Computed values

HSE06 gives orthorhombic Au2NaKSe2 (space group Amm2) an energy of formation of -0.7 eV per atom. r2SCAN+D3(BJ) gives rhombohedral Sc2SiGeTe6 (space group R3) an energy of formation of -0.8 eV per atom. LDA predicts that Cs2VMnF6 (space group Fm-3m) has a largest spin moment on one atom of 4.814 μB. r²SCAN predicts that AlGaPBi (space group Cc) has an energy of formation of -0.3 eV per atom. r²SCAN gives tetragonal tantalum phosphide (space group I41md) (+0.8% (001) biaxial strain) a volume of 16 Å³ per atom. HSE06 gives tetragonal ordered Sn0.5Ge0.5S2 (space group P-42c) a calculated band gap of 2.3 eV. B3PW91 gives tetragonal GaCu2BTe4 (space group I-4) a calculated smallest direct gap of 2.102 eV. HSE06+BSE gives trigonal Sr2SF2 (space group P-3m1) a refractive index at 589 nm with excitons of 1.958. SevenNet-0 (machine-learned potential) gives tetragonal Zn2BaGeAs (space group I4mm) (remark: without LO-TO splitting) a top optical phonon of 169 cm⁻¹. SevenNet-l3i5 (machine-learned potential) gives tetragonal MoNbTi3Ge3 (space group P4mm) (remark: doubtful: it relaxed to a cell whose proportions differ from the given one's by over 8%) a lowest optical phonon at the zone centre (negative if imaginary) of 66.67 cm⁻¹. HSE06 gives YInSi2O7 (space group C2) (remark: doubtful: it includes the strain energy of another functional's geometry) an energy of mixing from In2Si2O7 and Y2Si2O7 in the C2/m structure of 5.824 meV/atom. WC predicts that hexagonal Zr4B2TeSe (space group P-6m2) (remark: doubtful: it includes the strain energy of another functional's geometry) has an energy of formation of -1.0 eV per atom. r2SCAN+SOC predicts that M'-type yttrium tantalate (-1.5% (010) biaxial strain) has an energy relative to the unstrained cell of 6.434 meV/atom and a mean in-plane stress, positive in tension of -5.696 GPa. r2SCAN+D3(BJ) predicts that orthorhombic Zn3CdTe2S2 (space group Amm2) (remark: doubtful) has a static permittivity of 10. LDA gives triclinic Ag3InAu4Sr4 (space group P1) (remark: doubtful: it includes the strain energy of another functional's geometry) an energy of formation of -0.5 eV per atom. HSE06 predicts that Ca3Ag2Ga (space group P4/mmm) (remark: without LO-TO splitting) has a top optical phonon of 164 cm⁻¹. r²SCAN gives tetragonal ordered Hg0.5Zn0.5Te (space group I-42d) (external pressure of 3 GPa) a volume of 30 Å³ per atom. optB88-vdW gives cubic Hf4BN3 (space group Pm-3m) (remark: doubtful: it includes the strain energy of another functional's geometry) an energy of formation of -1.9 eV per atom. r2SCAN+rVV10 predicts that cubic AlNiRuTa (space group F-43m) has an energy of formation of -0.5 eV per atom. HSE06 predicts that trigonal RuSrTeO6 (space group P312) (-2.4% strain along the [0001] axis, no transverse cell relaxation) has a lowest optical phonon at the zone centre (negative if imaginary) of 130.5 cm⁻¹. r²SCAN predicts that tetragonal AlGa2BN4 (space group P-42m) has a mean electron mass of 0.29 electron masses. r²SCAN gives In4Ga2Sb5As (space group P3m1) an energy of formation of -0.2 eV per atom. rVV10 predicts that tetragonal Hg3BeS4 (space group I-42m) has an energy of formation of -0.4 eV per atom. PBEsol predicts that tetragonal AgPt2Mo (space group P4/mmm) has an elastic Debye temperature of 328.9 K. PBEsol predicts that MgLaScPt2 (space group F222) has a density of states within about 0.4 eV of the Fermi level of 0.734 states/eV per atom. HSE06 predicts that AuCuGa2Se4 (space group I-42m) has an energy of formation of -0.5 eV per atom. PBEsol gives tetragonal RhSrGe3 (space group I4mm) a resistivity at 300 K of 26 μΩ cm. DD-RSH-CAM predicts that orthorhombic SnInF5 (space group Immm) (+1.5% (001) biaxial strain, out-of-plane dimension fixed) has a calculated smallest direct gap of 5.950 eV. PBEsol predicts that orthorhombic Hg2MgS3 (space group Imm2) has a lowest optical phonon at the zone centre (negative if imaginary) of 28.16 cm⁻¹, a mean lattice thermal conductivity at 300 K of 1.596 W/(m K) and a mean lattice thermal conductivity at 300 K with a single isotope of each element of 1.611 W/(m K). PBEsol gives trigonal SnLiRbCl6 (space group P312) a lowest optical phonon at the zone centre (negative if imaginary) of 45.61 cm⁻¹. PBEsol predicts that Mg2Zn2SnGeO8 (space group C2/m) has a static permittivity of 11. r²SCAN predicts that orthorhombic Ag2Ca (space group Imma) (-3% (010) biaxial strain) (remark: without LO-TO splitting) has a top optical phonon of 185 cm⁻¹.